Compound & Space group & System & Method & Remark & Result \\
\hline
Sn_Zn point defect close to the interface of amorphous Al$_{2}$O$_{3}$ on amorphous InGaZn$_{4}$O$_{7}$ & - & 1.4 Å into the amorphous InGaZn4O7 from interface 2, at a site bonded to 4 O, Fermi level at the VBM of amorphous InGaZn4O7, against grey Sn and hcp Zn & HISS & one site in one model; a hybrid's energy for a metal is a doubtful reference; not checked against measurements & formation energy (charge +1) -0.80 eV; formation energy (charge 0) 1.46 eV \\
interstitial H near the interface of pseudomorphic Si on Si0.75Ge0.25(001) & - & 4.1 Å into the Si0.75Ge0.25 from interface 1, bonded to 2 Si at charge +1, bonded to 1 Si at charge -1, Fermi level at the VBM of Si0.75Ge0.25, against H2 molecules & hybrid DFT (HSE06) & one site in one model; not checked against measurements & formation energy (charge +1) 1.01 eV; formation energy (charge 0) 1.73 eV; formation energy (charge -1) 2.06 eV \\
H interstitial near the amorphous HfO$_{2}$/amorphous In$_{2}$O$_{3}$ interface & - & 0.9 Å into the amorphous In2O3 from interface 1, bonded to 1 O at charge +1, bonded to 1 In at charge -1, Fermi level at the VBM of amorphous In2O3, against H2 molecules & DFT (r2SCAN) & one site in one model; not checked against measurements & formation energy (charge +1) -2.63 eV \\
Al_Si defect near the interface of SiO$_{2}$ with the polar faces of Al$_{0.25}$Ga$_{0.75}$N & - & 5.9 Å into the amorphous SiO2 from interface 1, the metal face, (0001), of Al0.25Ga0.75N against SiO2, at a site bonded to 4 O, Fermi level at the VBM of Al0.25Ga0.75N, against fcc Al and Si & HISS & one site in one model; a hybrid's energy for a metal is a doubtful reference; not checked against measurements & formation energy (charge +1) 2.35 eV; formation energy (charge 0) 2.93 eV; formation energy (charge -1) 3.89 eV \\
interstitial O in amorphous InGaZnO4 (cooled at 270 K/ps) & - & at a site where it rests at charge 0 as a peroxide ion, with O bonded to In at 2.15 Å, In at 2.21 Å, Zn at 2.36 Å, and O bonded to Zn at 1.99 Å, Zn at 2.12 Å, Fermi level at the conduction band minimum, against ½O2 & HSE06 (relaxed in HSE06) & a learned potential made the glass; not checked against measurements, and a related check on crystals missed; one site in one model; a lower form of another sort isn't counted & formation energy (charge -1) 0.27 eV \\
COOH adsorbed on Rh(111) precovered with 1.9 (EtCp) per nm² & - & 1.57 nm² cell & rev-vdW-DF2 & this method missed its lab check on clean surfaces & formation energy (against H2O(g), CH4(g) and H2(g)) 1.11 eV \\
O interstitial near the amorphous HfO$_{2}$/amorphous InGaZn$_{4}$O$_{7}$ interface & - & 0.1 Å into the amorphous InGaZn4O7 from interface 2, bonded to 2 O at charge +2, bonded to 1 Ga + 1 Hf + 1 Zn at charge -2, Fermi level at the VBM of amorphous InGaZn4O7, against O2 molecules & DFT (r2SCAN) & one site in one model; not checked against measurements & formation energy (charge +2) 0.33 eV; formation energy (charge +1) -0.23 eV; formation energy (charge 0) 0.63 eV; formation energy (charge -1) 1.78 eV \\
interstitial H near the interface of Al2SiO5 on GaN(0001) & - & 5.1 Å into the GaN from interface 2, the N face, (000-1), of GaN against Al2SiO5, bonded to 1 N at charge +1, bonded to 3 Ga at charge -1, Fermi level at the VBM of GaN, against H2 molecules & hybrid DFT (HSE06) & one site in one model; not checked against measurements & formation energy (charge +1) -1.41 eV; formation energy (charge 0) 3.01 eV; formation energy (charge -1) 4.98 eV \\
N adatom on Ir(211) already carrying 3.7 CHC species/nm² & - & 1.09 nm² cell & rev-vdW-DF2 & this method missed its lab check on clean surfaces; the search may have missed a lower arrangement of the layer & formation energy (against NH3(g) and H2(g)) 0.92 eV; change in adsorption energy from the clean surface (positive if weaker) 0.72 eV \\
CHOH on the (10$\bar{1}$5) surface of ruthenium precovered with 8.9 oxygen atoms per nm² & - & 1.35 nm² cell & RPBE//rev-vdW-DF2 & the same calculation in rev-vdW-DF2 missed its lab check on clean surfaces; the search may have missed a lower arrangement of the layer & formation energy (against CH4(g), H2O(g) and H2(g)) 2.10 eV; change in adsorption energy from the clean surface (positive if weaker) 0.60 eV \\
cubic rhodium aluminide & Pm$\bar{3}$m & V$_{\mathrm{Rh}}^{0}$ center & PBEsol on r2SCAN geometries & not checked against measurements & formation energy (against bulk Rh) 1.94 eV \\
interstitial hydrogen near the interface between HfO$_{2}$ and Si(001) & - & 0.2 Å into the Si from interface 1, the upper (001) face of Si against HfO2, bonded to 1 O at charge +1, bonded to 2 Hf at charge -1, Fermi level at the VBM of Si, against H2 molecules & DFT (r2SCAN) & one site in one model; its rebonding leaves an atom further out short of a bond; not checked against measurements & formation energy (charge 0) 1.41 eV \\
interstitial oxygen in amorphous indium zinc oxide (In:Zn = 1:1) & - & at a site where it rests at charge 0 as a peroxide ion, with O bonded to Zn at 1.99 Å, Zn at 2.16 Å, In at 2.21 Å, and O bonded to Zn at 2.12 Å, Zn at 2.19 Å, In at 2.30 Å, Fermi level at the conduction band minimum, against ½O2 & DD-PBE0 & a learned potential made the glass; not checked against measurements, and a related check on crystals missed; one site in one model; includes a lasting rearrangement of the glass & formation energy (charge -2) -1.01 eV \\
interstitial fluorine in amorphous indium zinc oxide (In:Zn = 2:1) & - & at a site where it rests at charge -1 as a fluoride ion, with F bonded to Zn at 1.95 Å, In at 2.30 Å, Zn at 2.47 Å, Fermi level at the conduction band minimum, against ½F2 & HSE06 (relaxed in HSE06) & a learned potential made the glass; not checked against measurements; one site in one model; includes a lasting rearrangement of the glass & formation energy (charge -1) -3.08 eV \\
interstitial C defect in the near-interface region of an Al$_{2}$O$_{3}$/4H-SiC(0001) stack & - & 5.4 Å into the 4H-SiC from interface 2, the C face, (000-1), of 4H-SiC against Al2O3, bonded to 1 C + 2 Si at charge +2, bonded to 4 Si at charge -2, Fermi level at the VBM of 4H-SiC, against graphite & HISS & one site in one model; its depth differs with its charge; not checked against measurements & formation energy (charge +2) 3.49 eV; formation energy (charge -1) 9.43 eV \\
interstitial fluorine in amorphous gallium zinc oxide (Ga:Zn = 1:2) & - & at a site where it rests at charge -1 as a fluoride ion, with F bonded to Zn at 2.00 Å, Zn at 2.15 Å, Zn at 2.24 Å, Fermi level at the conduction band minimum, against ½F2 & DFT (r2SCAN) & a learned potential made the glass; not checked against measurements; one site in one model & formation energy (charge -1) -3.96 eV \\